- Ti₂CN [No. 166], (0001) in-plane biaxial strain of +3%: PET-OMAD-S (machine-learned potential) strain energy per atom 26.12 meV per atom, average in-plane stress (σ_xx + σ_yy)/2 (tensile > 0) 13.98 GPa
- bcc Mo, uniaxially strained by +1.2% along [111]: PET-OMAD-S (machine-learned potential) strain energy per atom 1.410 meV per atom, tension-positive uniaxial stress 2.350 GPa
- TaP [No. 109], [100] axis strained by -2.4%, remaining dimensions unchanged: r²SCAN strain energy per atom 11.09 meV per atom, tension-positive uniaxial stress -9.657 GPa
- SnGe₄S₂Se₃ [No. 160], (101̄0) in-plane biaxial strain of +1%: PET-OMat-S (machine-learned potential) strain energy per atom 0.719 meV per atom, average in-plane stress (σ_xx + σ_yy)/2 (tensile > 0) 0.497 GPa
- InGa2AlSe6 [R3], +1.6% biaxial strain in the (0001) plane: PET-MAD-S 1.6 (machine-learned potential) strain energy per atom 5.064 meV per atom, average in-plane stress (σ_xx + σ_yy)/2 (tensile > 0) 2.219 GPa
- Pt₄Bi₇Sb [No. 146], (0001) in-plane biaxial strain of +0.8%: PET-OMat-S (machine-learned potential) strain energy per atom 0.884 meV per atom, average in-plane stress (σ_xx + σ_yy)/2 (tensile > 0) 0.649 GPa
- Pt₃Fe [No. 123], [100] axis strained by +1.6%, remaining dimensions unchanged: MEAM (force field) strain energy per atom 3.583 meV per atom, tension-positive uniaxial stress 4.976 GPa
- dhcp Pd [P63/mmc], +3% biaxial strain in the (0001) plane: PET-OMat-S (machine-learned potential) strain energy per atom 18.24 meV per atom, average in-plane stress (σ_xx + σ_yy)/2 (tensile > 0) 5.829 GPa